Relaxed structures from a DFT study of the reaction O-H* + WF6 → O-WF5* + HF (first ligand exchange) on TiN(111), with a full layer of O in the places of the next N, and H on one O in three

They can include metastable forms and reference structures, such as a clean host or a free molecule. Learned potentials proposed many of the starting structures, and made any amorphous part.

A slab (F6H4N36O24Ti48W), relaxed in r2SCAN+rVV10 with the first 48 atoms held:
119
Lattice="10.3475 0 0 -5.1737 8.9612 0 0 0 27.5" pbc="T T F"
O 1.725 0 6
O 6.898 0 6
O -0.862 1.494 6
O 4.311 1.494 6
O 1.725 2.987 6
O 6.898 2.987 6
O -0.862 4.481 6
O 4.311 4.481 6
O -3.449 5.974 6
O 1.725 5.974 6
O -0.862 7.468 6
O 4.312 7.468 6
Ti 3.449 0 6.95
Ti 8.623 0 6.95
Ti 0.862 1.494 6.95
Ti 6.036 1.494 6.95
Ti -1.725 2.987 6.95
Ti 3.449 2.987 6.95
Ti 0.862 4.481 6.95
Ti 6.036 4.481 6.95
Ti -1.725 5.974 6.95
Ti 3.449 5.974 6.95
Ti -4.311 7.468 6.95
Ti 0.862 7.468 6.95
N 0 0 8.169
N 5.174 0 8.169
N 2.587 1.494 8.169
N 7.761 1.494 8.169
N 0 2.987 8.169
N 5.174 2.987 8.169
N -2.587 4.481 8.169
N 2.587 4.481 8.169
N 0 5.974 8.169
N 5.174 5.974 8.169
N -2.587 7.468 8.169
N 2.587 7.468 8.169
Ti 1.725 0 9.389
Ti 6.898 0 9.389
Ti -0.862 1.494 9.389
Ti 4.311 1.494 9.389
Ti 1.725 2.987 9.389
Ti 6.898 2.987 9.389
Ti -0.862 4.481 9.389
Ti 4.311 4.481 9.389
Ti -3.449 5.974 9.389
Ti 1.725 5.974 9.389
Ti -0.862 7.468 9.389
Ti 4.312 7.468 9.389
N 0.86 1.495 10.613
N 6.035 1.498 10.612
N -1.721 2.986 10.612
N 3.453 2.985 10.612
N 0.86 4.475 10.61
N 6.032 4.477 10.612
N -1.728 5.978 10.61
N 3.447 5.978 10.612
N -4.309 7.468 10.613
N 0.867 7.468 10.61
N -1.727 8.957 10.612
N 3.448 8.958 10.613
Ti 5.175 0 11.828
Ti 2.586 1.492 11.834
Ti 7.76 1.494 11.834
Ti 0.001 2.986 11.847
Ti 5.174 2.987 11.847
Ti 2.587 4.477 11.829
Ti 7.758 4.479 11.828
Ti -0.001 5.973 11.821
Ti 5.171 5.973 11.835
Ti -2.588 7.468 11.847
Ti 2.588 7.469 11.847
Ti 5.173 8.96 11.839
N -0.857 1.501 13.072
N 4.317 1.502 13.067
N 1.711 2.984 13.065
N 6.885 2.986 13.067
N -0.858 4.468 13.059
N 4.317 4.469 13.067
N -3.446 5.984 13.065
N 1.731 5.982 13.059
N -0.876 7.468 13.059
N 4.3 7.468 13.073
N -3.445 8.95 13.073
N 1.732 8.95 13.065
Ti 0.9 4.544 14.243
Ti -1.688 5.906 14.242
Ti 0.785 7.466 14.242
Ti 3.484 0.065 14.256
Ti 8.659 0.063 14.266
Ti 0.9 1.428 14.265
Ti 6.072 1.422 14.251
Ti 3.369 2.99 14.25
Ti 8.547 2.983 14.255
Ti 6.078 4.545 14.252
Ti 3.488 5.909 14.255
Ti 5.96 7.466 14.265
O -0.001 5.972 15.236
O 2.59 1.493 15.26
O 7.755 1.494 15.259
O -2.584 4.482 15.256
O 2.581 4.48 15.256
O 5.172 5.967 15.26
O -0.001 8.954 15.255
O 5.172 8.959 15.263
O -0.002 2.996 15.371
O 5.173 2.985 15.382
O -2.578 7.461 15.371
O 2.577 7.459 15.371
H 5.172 2.983 16.347
H 0 3.14 16.331
H -2.455 7.384 16.33
H 2.45 7.389 16.331
F 0.039 4.432 17.735
F -1.355 6.703 17.735
F 1.309 6.774 17.735
W -0.002 5.97 18.818
F -1.301 5.174 19.86
F 1.336 5.244 19.86
F -0.043 7.492 19.86

A slab (F6H4N36O24Ti48W, net moment 0.5 μB), relaxed in r2SCAN+rVV10 with the first 48 atoms held:
119
Lattice="10.3475 0 0 -5.1737 8.9612 0 0 0 27.5" pbc="T T F"
O 1.725 0 6
O 6.898 0 6
O -0.862 1.494 6
O 4.311 1.494 6
O 1.725 2.987 6
O 6.898 2.987 6
O -0.862 4.481 6
O 4.311 4.481 6
O -3.449 5.974 6
O 1.725 5.974 6
O -0.862 7.468 6
O 4.312 7.468 6
Ti 3.449 0 6.95
Ti 8.623 0 6.95
Ti 0.862 1.494 6.95
Ti 6.036 1.494 6.95
Ti -1.725 2.987 6.95
Ti 3.449 2.987 6.95
Ti 0.862 4.481 6.95
Ti 6.036 4.481 6.95
Ti -1.725 5.974 6.95
Ti 3.449 5.974 6.95
Ti -4.311 7.468 6.95
Ti 0.862 7.468 6.95
N 0 0 8.169
N 5.174 0 8.169
N 2.587 1.494 8.169
N 7.761 1.494 8.169
N 0 2.987 8.169
N 5.174 2.987 8.169
N -2.587 4.481 8.169
N 2.587 4.481 8.169
N 0 5.974 8.169
N 5.174 5.974 8.169
N -2.587 7.468 8.169
N 2.587 7.468 8.169
Ti 1.725 0 9.389
Ti 6.898 0 9.389
Ti -0.862 1.494 9.389
Ti 4.311 1.494 9.389
Ti 1.725 2.987 9.389
Ti 6.898 2.987 9.389
Ti -0.862 4.481 9.389
Ti 4.311 4.481 9.389
Ti -3.449 5.974 9.389
Ti 1.725 5.974 9.389
Ti -0.862 7.468 9.389
Ti 4.312 7.468 9.389
N 0.861 1.495 10.613
N 6.035 1.498 10.613
N -1.72 2.986 10.612
N 3.453 2.985 10.612
N 0.86 4.475 10.61
N 6.032 4.477 10.611
N -1.729 5.978 10.609
N 3.448 5.978 10.611
N -4.309 7.468 10.614
N 0.867 7.468 10.611
N -1.728 8.957 10.611
N 3.448 8.958 10.612
Ti 5.174 0.001 11.827
Ti 2.586 1.492 11.835
Ti 7.76 1.493 11.835
Ti 0.001 2.985 11.846
Ti 5.174 2.988 11.846
Ti 2.587 4.478 11.828
Ti 7.758 4.479 11.827
Ti -0.002 5.973 11.819
Ti 5.172 5.973 11.834
Ti -2.589 7.468 11.846
Ti 2.589 7.469 11.846
Ti -5.174 8.959 11.84
N -0.857 1.5 13.074
N 4.316 1.503 13.066
N 1.712 2.984 13.065
N 6.886 2.986 13.066
N -0.858 4.466 13.058
N 4.317 4.468 13.067
N -3.446 5.984 13.065
N 1.73 5.983 13.057
N -0.876 7.468 13.058
N 4.301 7.468 13.073
N -3.445 8.95 13.073
N 1.733 8.95 13.065
Ti 0.9 4.543 14.242
Ti -1.689 5.906 14.242
Ti 0.786 7.467 14.241
Ti 3.482 0.063 14.258
Ti 8.657 0.062 14.27
Ti 0.9 1.43 14.269
Ti 6.07 1.422 14.251
Ti 3.37 2.991 14.251
Ti 8.549 2.982 14.255
Ti 6.078 4.544 14.252
Ti 3.488 5.911 14.256
Ti 5.962 7.466 14.269
O -0.001 5.972 15.229
O 2.592 1.494 15.258
O 7.754 1.494 15.257
O -2.584 4.481 15.252
O 2.581 4.481 15.252
O 5.172 5.965 15.257
O -0.001 8.954 15.252
O 5.172 8.959 15.261
O -0.002 2.999 15.369
O 5.173 2.985 15.382
O -2.575 7.46 15.37
O 2.574 7.458 15.37
H 5.173 2.984 16.347
H -0.001 3.172 16.327
H -2.426 7.371 16.328
H 2.421 7.371 16.327
F 0.024 4.397 17.694
F -1.371 6.722 17.693
F 1.335 6.768 17.691
W -0.003 5.963 18.761
F -1.328 5.167 19.772
F 1.349 5.215 19.772
F -0.029 7.509 19.773

A slab (F6H4N36O24Ti48W), relaxed in r2SCAN+rVV10 with the first 48 atoms held:
119
Lattice="10.3475 0 0 -5.1737 8.9612 0 0 0 27.5" pbc="T T F"
O 1.725 0 6
O 6.898 0 6
O -0.862 1.494 6
O 4.311 1.494 6
O 1.725 2.987 6
O 6.898 2.987 6
O -0.862 4.481 6
O 4.311 4.481 6
O -3.449 5.974 6
O 1.725 5.974 6
O -0.862 7.468 6
O 4.312 7.468 6
Ti 3.449 0 6.95
Ti 8.623 0 6.95
Ti 0.862 1.494 6.95
Ti 6.036 1.494 6.95
Ti -1.725 2.987 6.95
Ti 3.449 2.987 6.95
Ti 0.862 4.481 6.95
Ti 6.036 4.481 6.95
Ti -1.725 5.974 6.95
Ti 3.449 5.974 6.95
Ti -4.311 7.468 6.95
Ti 0.862 7.468 6.95
N 0 0 8.169
N 5.174 0 8.169
N 2.587 1.494 8.169
N 7.761 1.494 8.169
N 0 2.987 8.169
N 5.174 2.987 8.169
N -2.587 4.481 8.169
N 2.587 4.481 8.169
N 0 5.974 8.169
N 5.174 5.974 8.169
N -2.587 7.468 8.169
N 2.587 7.468 8.169
Ti 1.725 0 9.389
Ti 6.898 0 9.389
Ti -0.862 1.494 9.389
Ti 4.311 1.494 9.389
Ti 1.725 2.987 9.389
Ti 6.898 2.987 9.389
Ti -0.862 4.481 9.389
Ti 4.311 4.481 9.389
Ti -3.449 5.974 9.389
Ti 1.725 5.974 9.389
Ti -0.862 7.468 9.389
Ti 4.312 7.468 9.389
N 0.863 1.497 10.611
N 6.037 1.498 10.613
N -1.721 2.983 10.612
N 3.456 2.987 10.613
N 0.859 4.473 10.612
N 6.031 4.477 10.61
N -1.728 5.974 10.611
N 3.445 5.979 10.612
N -4.31 7.471 10.613
N 0.865 7.465 10.611
N -1.724 8.959 10.613
N 3.445 8.959 10.613
Ti 5.185 0.003 11.839
Ti 10.339 0.009 11.839
Ti 2.584 1.494 11.828
Ti 7.76 1.493 11.828
Ti 2.586 4.48 11.83
Ti 7.756 4.471 11.834
Ti -0.001 5.974 11.824
Ti 5.172 5.971 11.822
Ti -2.587 7.467 11.833
Ti -0.005 2.979 11.855
Ti 5.182 2.983 11.855
Ti 2.584 7.475 11.855
N -0.86 1.502 13.071
N 4.314 1.504 13.064
N 1.713 2.983 13.071
N 6.888 2.982 13.068
N -0.855 4.471 13.057
N 4.314 4.47 13.068
N -3.445 5.984 13.059
N 1.729 5.981 13.066
N -0.875 7.465 13.061
N 4.298 7.463 13.06
N -3.443 8.95 13.065
N 1.731 8.955 13.068
Ti 8.659 0.028 14.228
Ti 6.042 1.44 14.237
Ti 8.578 3.008 14.224
Ti 5.958 7.467 14.25
Ti 3.495 0.06 14.254
Ti 0.9 1.428 14.27
Ti 3.377 2.985 14.27
Ti 0.901 4.536 14.261
Ti 6.068 4.543 14.251
Ti -1.692 5.9 14.253
Ti 3.481 5.913 14.268
Ti 0.792 7.456 14.256
O -2.593 4.489 15.227
O -0.008 5.969 15.246
O 5.176 5.973 15.246
O -0.004 8.94 15.227
O 5.18 8.948 15.226
O 2.588 1.483 15.25
O 2.586 4.479 15.252
O 2.581 7.461 15.349
O 0.009 2.989 15.356
O 5.165 2.99 15.355
O -2.588 7.463 15.377
O 7.754 1.505 15.518
H -0.187 3.012 16.319
H 5.356 3.002 16.319
H -2.589 7.458 16.343
H 2.583 7.666 16.319
F 5.972 1.017 17.52
F 9.561 1.018 17.502
W 7.768 1.593 17.526
F -1.453 3.162 17.47
F 6.646 3.16 17.454
F 2.594 8.606 17.598
F 7.768 1.649 19.355

A slab (F6H4N36O24Ti48W), relaxed in r2SCAN+rVV10 with the first 48 atoms held:
119
Lattice="10.3475 0 0 -5.1737 8.9612 0 0 0 27.5" pbc="T T F"
O 1.725 0 6
O 6.898 0 6
O -0.862 1.494 6
O 4.312 1.494 6
O 1.725 2.987 6
O 6.898 2.987 6
O -0.862 4.481 6
O 4.312 4.481 6
O -3.449 5.974 6
O 1.725 5.974 6
O -0.862 7.468 6
O 4.312 7.468 6
Ti 3.449 0 6.95
Ti 8.623 0 6.95
Ti 0.862 1.494 6.95
Ti 6.036 1.494 6.95
Ti -1.725 2.987 6.95
Ti 3.449 2.987 6.95
Ti 0.862 4.481 6.95
Ti 6.036 4.481 6.95
Ti -1.725 5.974 6.95
Ti 3.449 5.974 6.95
Ti -4.312 7.468 6.95
Ti 0.862 7.468 6.95
N 0 0 8.17
N 5.174 0 8.17
N 2.587 1.494 8.17
N 7.761 1.494 8.17
N 0 2.987 8.17
N 5.174 2.987 8.17
N -2.587 4.481 8.17
N 2.587 4.481 8.17
N 0 5.974 8.17
N 5.174 5.974 8.17
N -2.587 7.468 8.17
N 2.587 7.468 8.17
Ti 1.725 0 9.389
Ti 6.898 0 9.389
Ti -0.862 1.494 9.389
Ti 4.312 1.494 9.389
Ti 1.725 2.987 9.389
Ti 6.898 2.987 9.389
Ti -0.862 4.481 9.389
Ti 4.312 4.481 9.389
Ti -3.449 5.974 9.389
Ti 1.725 5.974 9.389
Ti -0.862 7.468 9.389
Ti 4.312 7.468 9.389
N 0.861 1.497 10.611
N 6.032 1.497 10.612
N -1.719 2.988 10.611
N 3.451 2.988 10.613
N 0.861 4.477 10.613
N 6.034 4.476 10.611
N -1.726 5.979 10.611
N 3.447 5.976 10.613
N -4.307 7.466 10.612
N 0.867 7.467 10.612
N -1.728 8.957 10.611
N 3.447 8.955 10.61
Ti 5.171 -0.001 11.828
Ti 2.585 1.492 11.835
Ti 7.76 1.492 11.821
Ti 0.002 2.988 11.847
Ti 5.173 2.989 11.847
Ti -2.585 4.481 11.827
Ti 2.586 4.48 11.84
Ti -0.001 5.974 11.834
Ti 5.174 5.972 11.834
Ti -2.587 7.468 11.847
Ti 2.588 7.466 11.847
Ti 5.175 8.958 11.828
N -0.855 1.501 13.059
N 4.315 1.504 13.065
N 1.714 2.987 13.073
N 6.885 2.988 13.058
N -0.854 4.469 13.065
N 4.315 4.47 13.073
N -3.444 5.982 13.067
N 1.729 5.982 13.073
N -0.875 7.467 13.067
N 4.299 7.465 13.065
N -3.444 8.95 13.067
N 1.729 8.948 13.058
Ti 8.661 0.065 14.244
Ti 6.073 1.425 14.242
Ti 8.546 2.986 14.242
Ti 3.492 0.064 14.252
Ti 0.903 1.429 14.255
Ti 3.375 2.986 14.265
Ti 0.898 4.544 14.267
Ti 6.069 4.546 14.257
Ti -1.69 5.901 14.25
Ti 3.486 5.91 14.265
Ti 0.787 7.463 14.255
Ti 5.957 7.472 14.251
O 7.76 1.491 15.236
O 5.176 0.002 15.256
O 10.342 0 15.255
O 2.586 1.487 15.26
O 2.586 4.479 15.263
O 7.761 4.474 15.256
O -0.005 5.975 15.259
O 5.178 5.974 15.26
O -0.01 2.979 15.372
O 5.183 2.981 15.372
O -2.587 7.465 15.382
O 2.584 7.478 15.371
H -0.136 2.909 16.331
H 5.305 2.903 16.331
H -2.585 7.462 16.346
H 2.587 7.621 16.331
F 6.406 2.22 17.737
F -1.28 2.293 17.736
F 2.63 8.911 17.737
W 7.758 1.487 18.822
F 6.462 0.689 19.864
F 9.097 0.762 19.865
F 7.714 3.009 19.864

A slab (F6H4N36O24Ti48W, net moment 0.5 μB), relaxed in r2SCAN+rVV10 with the first 48 atoms held:
119
Lattice="10.3475 0 0 -5.1737 8.9612 0 0 0 27.5" pbc="T T F"
O 1.725 0 6
O 6.898 0 6
O -0.862 1.494 6
O 4.312 1.494 6
O 1.725 2.987 6
O 6.898 2.987 6
O -0.862 4.481 6
O 4.312 4.481 6
O -3.449 5.974 6
O 1.725 5.974 6
O -0.862 7.468 6
O 4.312 7.468 6
Ti 3.449 0 6.95
Ti 8.623 0 6.95
Ti 0.862 1.494 6.95
Ti 6.036 1.494 6.95
Ti -1.725 2.987 6.95
Ti 3.449 2.987 6.95
Ti 0.862 4.481 6.95
Ti 6.036 4.481 6.95
Ti -1.725 5.974 6.95
Ti 3.449 5.974 6.95
Ti -4.312 7.468 6.95
Ti 0.862 7.468 6.95
N 0 0 8.17
N 5.174 0 8.17
N 2.587 1.494 8.17
N 7.761 1.494 8.17
N 0 2.987 8.17
N 5.174 2.987 8.17
N -2.587 4.481 8.17
N 2.587 4.481 8.17
N 0 5.974 8.17
N 5.174 5.974 8.17
N -2.587 7.468 8.17
N 2.587 7.468 8.17
Ti 1.725 0 9.389
Ti 6.898 0 9.389
Ti -0.862 1.494 9.389
Ti 4.312 1.494 9.389
Ti 1.725 2.987 9.389
Ti 6.898 2.987 9.389
Ti -0.862 4.481 9.389
Ti 4.312 4.481 9.389
Ti -3.449 5.974 9.389
Ti 1.725 5.974 9.389
Ti -0.862 7.468 9.389
Ti 4.312 7.468 9.389
N 0.86 1.497 10.612
N 6.032 1.497 10.61
N -1.719 2.988 10.61
N 3.452 2.988 10.614
N 0.862 4.478 10.613
N 6.033 4.476 10.612
N -1.725 5.979 10.612
N 3.447 5.976 10.613
N -4.307 7.466 10.612
N 0.867 7.467 10.612
N -1.728 8.958 10.611
N 3.447 8.955 10.61
Ti 2.585 1.493 11.835
Ti 7.759 1.493 11.82
Ti 0.002 2.989 11.846
Ti 5.172 2.987 11.847
Ti -2.586 4.481 11.827
Ti 2.586 4.479 11.841
Ti 0 5.974 11.834
Ti 5.173 5.972 11.835
Ti -2.587 7.468 11.847
Ti 2.588 7.466 11.846
Ti -0.002 8.96 11.826
Ti 5.175 8.958 11.827
N -0.856 1.502 13.058
N 4.315 1.503 13.065
N 1.713 2.987 13.074
N 6.885 2.988 13.058
N -0.854 4.47 13.065
N 4.315 4.47 13.074
N -3.444 5.982 13.067
N 1.73 5.981 13.074
N -0.874 7.467 13.067
N 4.298 7.464 13.065
N -3.444 8.95 13.067
N 1.729 8.948 13.057
Ti 8.66 0.063 14.243
Ti 6.073 1.428 14.241
Ti 8.547 2.987 14.242
Ti 3.492 0.064 14.254
Ti 0.901 1.43 14.257
Ti 3.376 2.986 14.269
Ti 0.898 4.541 14.27
Ti 6.069 4.544 14.258
Ti -1.69 5.902 14.252
Ti 3.486 5.91 14.27
Ti 0.789 7.463 14.257
Ti 5.957 7.471 14.252
O 7.76 1.491 15.23
O 5.177 0.002 15.252
O 10.341 0 15.253
O 2.586 1.485 15.258
O 2.586 4.479 15.263
O 7.76 4.474 15.253
O -0.006 5.976 15.257
O 5.178 5.975 15.258
O -0.012 2.977 15.37
O 5.186 2.98 15.37
O -2.587 7.466 15.383
O 2.584 7.48 15.37
H -0.162 2.893 16.328
H 5.335 2.888 16.328
H -2.589 7.464 16.347
H 2.586 7.655 16.328
F 6.384 2.243 17.694
F -1.257 2.295 17.696
F 2.613 8.884 17.694
W 7.752 1.486 18.763
F 6.428 0.685 19.77
F 9.105 0.743 19.777
F 7.722 3.03 19.777

A slab (F5H3N36O24Ti48W), relaxed in r2SCAN+rVV10 with the first 48 atoms held:
117
Lattice="10.3475 0 0 -5.1737 8.9612 0 0 0 27.5" pbc="T T F"
O 1.725 0 6
O 6.898 0 6
O -0.862 1.494 6
O 4.311 1.494 6
O 1.725 2.987 6
O 6.898 2.987 6
O -0.862 4.481 6
O 4.311 4.481 6
O -3.449 5.974 6
O 1.725 5.974 6
O -0.862 7.468 6
O 4.312 7.468 6
Ti 3.449 0 6.95
Ti 8.623 0 6.95
Ti 0.862 1.494 6.95
Ti 6.036 1.494 6.95
Ti -1.725 2.987 6.95
Ti 3.449 2.987 6.95
Ti 0.862 4.481 6.95
Ti 6.036 4.481 6.95
Ti -1.725 5.974 6.95
Ti 3.449 5.974 6.95
Ti -4.311 7.468 6.95
Ti 0.862 7.468 6.95
N 0 0 8.169
N 5.174 0 8.169
N 2.587 1.494 8.169
N 7.761 1.494 8.169
N 0 2.987 8.169
N 5.174 2.987 8.169
N -2.587 4.481 8.169
N 2.587 4.481 8.169
N 0 5.974 8.169
N 5.174 5.974 8.169
N -2.587 7.468 8.169
N 2.587 7.468 8.169
Ti 1.725 0 9.389
Ti 6.898 0 9.389
Ti -0.862 1.494 9.389
Ti 4.311 1.494 9.389
Ti 1.725 2.987 9.389
Ti 6.898 2.987 9.389
Ti -0.862 4.481 9.389
Ti 4.311 4.481 9.389
Ti -3.449 5.974 9.389
Ti 1.725 5.974 9.389
Ti -0.862 7.468 9.389
Ti 4.312 7.468 9.389
N 8.62 0 10.614
N 0.861 1.499 10.609
N 6.04 1.491 10.612
N -1.72 2.985 10.613
N 3.458 2.985 10.612
N 0.861 4.479 10.615
N 6.033 4.477 10.612
N -1.732 5.974 10.614
N 3.446 5.979 10.612
N 0.864 7.465 10.609
N 6.032 7.47 10.611
N -1.725 8.957 10.614
Ti -0.003 0.012 11.839
Ti 2.582 1.496 11.829
Ti 7.761 1.503 11.823
Ti 5.191 2.97 11.844
Ti 2.592 4.469 11.818
Ti 7.756 4.47 11.849
Ti -0.012 5.983 11.814
Ti 5.175 5.968 11.826
Ti -2.602 7.464 11.83
Ti 0.003 8.96 11.834
Ti -0.001 2.989 11.855
Ti 2.579 7.472 11.853
N 4.318 1.508 13.058
N 9.478 1.491 13.073
N 1.709 2.985 13.063
N 6.884 2.984 13.065
N -0.858 4.468 13.062
N 4.306 4.485 13.068
N -3.439 5.987 13.064
N 1.727 5.983 13.063
N -0.856 7.464 13.07
N 4.301 7.458 13.056
N -3.438 8.948 13.06
N 1.725 8.953 13.061
Ti 3.488 0.061 14.239
Ti 6.04 1.445 14.219
Ti 8.567 2.986 14.228
Ti 0.901 4.54 14.24
Ti 6.071 4.543 14.243
Ti 5.97 7.471 14.246
Ti 0.906 1.429 14.251
Ti 3.368 2.998 14.25
Ti -1.691 5.894 14.253
Ti 3.458 5.983 14.344
Ti 0.851 7.469 14.343
Ti 3.479 8.932 14.26
O 0.015 0.006 15.234
O 2.593 1.492 15.246
O 2.593 4.488 15.248
O 2.575 7.465 15.245
O -0.01 8.957 15.24
O 0.016 2.993 15.346
O 5.156 2.996 15.342
O 7.754 4.475 15.253
O -0.004 5.979 15.25
O 5.171 5.969 15.251
O -2.585 7.465 15.379
O 7.773 1.489 15.556
H -0.124 2.994 16.31
H 5.283 2.976 16.308
H -2.585 7.469 16.343
W 7.754 1.306 17.508
F 1.325 8.925 17.549
F 9.093 0.042 17.57
F 6.378 2.607 17.577
F -1.298 2.687 17.565
F 7.763 1.404 19.362

A slab (F5H3N36O24Ti48W), relaxed in r2SCAN+rVV10 with the first 48 atoms held:
117
Lattice="10.3475 0 0 -5.1737 8.9612 0 0 0 27.5" pbc="T T F"
O 1.725 0 6
O 6.898 0 6
O -0.862 1.494 6
O 4.311 1.494 6
O 1.725 2.987 6
O 6.898 2.987 6
O -0.862 4.481 6
O 4.311 4.481 6
O -3.449 5.974 6
O 1.725 5.974 6
O -0.862 7.468 6
O 4.312 7.468 6
Ti 3.449 0 6.95
Ti 8.623 0 6.95
Ti 0.862 1.494 6.95
Ti 6.036 1.494 6.95
Ti -1.725 2.987 6.95
Ti 3.449 2.987 6.95
Ti 0.862 4.481 6.95
Ti 6.036 4.481 6.95
Ti -1.725 5.974 6.95
Ti 3.449 5.974 6.95
Ti -4.311 7.468 6.95
Ti 0.862 7.468 6.95
N 0 0 8.169
N 5.174 0 8.169
N 2.587 1.494 8.169
N 7.761 1.494 8.169
N 0 2.987 8.169
N 5.174 2.987 8.169
N -2.587 4.481 8.169
N 2.587 4.481 8.169
N 0 5.974 8.169
N 5.174 5.974 8.169
N -2.587 7.468 8.169
N 2.587 7.468 8.169
Ti 1.725 0 9.389
Ti 6.898 0 9.389
Ti -0.862 1.494 9.389
Ti 4.311 1.494 9.389
Ti 1.725 2.987 9.389
Ti 6.898 2.987 9.389
Ti -0.862 4.481 9.389
Ti 4.311 4.481 9.389
Ti -3.449 5.974 9.389
Ti 1.725 5.974 9.389
Ti -0.862 7.468 9.389
Ti 4.312 7.468 9.389
N 8.62 0 10.614
N 0.861 1.499 10.609
N 6.04 1.491 10.612
N -1.72 2.985 10.613
N 3.458 2.985 10.612
N 0.861 4.479 10.615
N 6.033 4.477 10.613
N -1.732 5.974 10.614
N 3.446 5.979 10.612
N 0.864 7.465 10.609
N 6.031 7.47 10.611
N -1.725 8.957 10.614
Ti -0.003 0.012 11.839
Ti 2.582 1.496 11.829
Ti 7.761 1.503 11.823
Ti 5.191 2.97 11.844
Ti 2.592 4.469 11.818
Ti 7.756 4.47 11.849
Ti -0.012 5.983 11.814
Ti 5.175 5.968 11.825
Ti -2.602 7.464 11.829
Ti 0.003 8.96 11.834
Ti -0.001 2.989 11.855
Ti 2.579 7.472 11.853
N 4.318 1.508 13.058
N 9.478 1.491 13.073
N 1.71 2.985 13.063
N 6.884 2.984 13.065
N -0.858 4.468 13.062
N 4.306 4.485 13.068
N -3.439 5.987 13.064
N 1.726 5.983 13.063
N -0.856 7.464 13.07
N 4.301 7.458 13.056
N -3.438 8.948 13.06
N 1.725 8.953 13.061
Ti 3.488 0.061 14.238
Ti 6.04 1.445 14.219
Ti 8.567 2.986 14.228
Ti 0.902 4.54 14.24
Ti 6.071 4.543 14.243
Ti 5.97 7.471 14.246
Ti 0.906 1.429 14.251
Ti 3.368 2.998 14.251
Ti -1.691 5.893 14.253
Ti 3.458 5.982 14.342
Ti 0.851 7.468 14.344
Ti 3.48 8.932 14.26
O 0.015 0.006 15.234
O 2.593 1.492 15.246
O 2.593 4.488 15.248
O 2.575 7.465 15.245
O -0.01 8.956 15.24
O 0.016 2.993 15.345
O 5.156 2.996 15.343
O 7.754 4.475 15.253
O -0.004 5.979 15.25
O 5.171 5.969 15.251
O -2.585 7.465 15.378
O 7.774 1.489 15.555
H -0.124 2.993 16.309
H 5.283 2.979 16.309
H -2.584 7.47 16.343
W 7.752 1.307 17.508
F 9.083 0.035 17.565
F 6.382 2.614 17.582
F -1.29 2.679 17.564
F 1.311 8.937 17.552
F 7.754 1.408 19.362

A slab (F5H3N36O24Ti48W), relaxed in r2SCAN+rVV10 with the first 48 atoms held:
117
Lattice="10.3475 0 0 -5.1737 8.9612 0 0 0 27.5" pbc="T T F"
O 1.725 0 6
O 6.898 0 6
O -0.862 1.494 6
O 4.311 1.494 6
O 1.725 2.987 6
O 6.898 2.987 6
O -0.862 4.481 6
O 4.311 4.481 6
O -3.449 5.974 6
O 1.725 5.974 6
O -0.862 7.468 6
O 4.312 7.468 6
Ti 3.449 0 6.95
Ti 8.623 0 6.95
Ti 0.862 1.494 6.95
Ti 6.036 1.494 6.95
Ti -1.725 2.987 6.95
Ti 3.449 2.987 6.95
Ti 0.862 4.481 6.95
Ti 6.036 4.481 6.95
Ti -1.725 5.974 6.95
Ti 3.449 5.974 6.95
Ti -4.311 7.468 6.95
Ti 0.862 7.468 6.95
N 0 0 8.169
N 5.174 0 8.169
N 2.587 1.494 8.169
N 7.761 1.494 8.169
N 0 2.987 8.169
N 5.174 2.987 8.169
N -2.587 4.481 8.169
N 2.587 4.481 8.169
N 0 5.974 8.169
N 5.174 5.974 8.169
N -2.587 7.468 8.169
N 2.587 7.468 8.169
Ti 1.725 0 9.389
Ti 6.898 0 9.389
Ti -0.862 1.494 9.389
Ti 4.311 1.494 9.389
Ti 1.725 2.987 9.389
Ti 6.898 2.987 9.389
Ti -0.862 4.481 9.389
Ti 4.311 4.481 9.389
Ti -3.449 5.974 9.389
Ti 1.725 5.974 9.389
Ti -0.862 7.468 9.389
Ti 4.312 7.468 9.389
N 0.859 1.494 10.612
N 6.033 1.496 10.612
N -1.722 2.984 10.612
N 3.453 2.989 10.612
N 0.86 4.477 10.61
N 6.03 4.478 10.613
N -1.725 5.979 10.612
N 3.446 5.979 10.613
N -4.308 7.466 10.612
N 0.868 7.467 10.613
N -1.724 8.955 10.613
N 3.446 8.956 10.613
Ti 2.587 1.492 11.826
Ti 7.757 1.489 11.835
Ti 0.003 2.992 11.834
Ti 5.177 2.982 11.841
Ti 2.586 4.482 11.836
Ti 7.759 4.48 11.826
Ti 0.001 5.974 11.835
Ti 5.17 5.976 11.839
Ti -2.593 7.468 11.841
Ti 2.587 7.468 11.849
Ti 0.004 8.959 11.839
Ti 5.172 8.956 11.835
N -0.862 1.494 13.063
N 4.318 1.504 13.067
N 1.71 2.984 13.06
N 6.882 2.988 13.065
N -0.858 4.466 13.06
N 4.313 4.477 13.069
N -3.444 5.985 13.066
N 1.731 5.986 13.067
N -0.866 7.467 13.068
N 4.296 7.467 13.07
N -3.44 8.947 13.065
N 1.732 8.948 13.07
Ti 0.904 1.425 14.244
Ti 3.371 2.987 14.247
Ti 8.543 2.988 14.244
Ti 0.898 4.542 14.248
Ti -1.686 5.906 14.247
Ti 8.65 0.047 14.265
Ti 3.492 0.064 14.253
Ti 6.075 1.424 14.257
Ti 6.07 4.549 14.253
Ti 3.475 5.927 14.268
Ti 0.808 7.466 14.267
Ti 5.957 7.467 14.256
O 0.008 0.011 15.237
O 7.767 1.505 15.239
O 2.575 4.465 15.237
O -0.008 5.956 15.236
O 5.171 0.001 15.258
O 2.586 1.492 15.252
O 7.759 4.479 15.252
O 5.177 5.973 15.258
O -0.002 2.983 15.376
O 5.171 2.987 15.384
O -2.585 7.465 15.383
O 2.58 7.454 15.555
H -0.002 2.983 16.341
H 5.168 2.985 16.348
H -2.585 7.461 16.348
W 2.59 7.474 17.499
F 7.25 0.289 17.567
F 3.109 5.697 17.562
F 0.804 6.987 17.565
F 4.371 7.967 17.572
F 2.585 7.46 19.36
